Computed values

[r²SCAN] monoclinic Ag2GeS3 (space group #9): ΔE_f = -0.3 eV/atom; vs observed: Ag2GeS3 (Cmc21): formation enthalpy = -198 kJ/mol (298 K, EMF)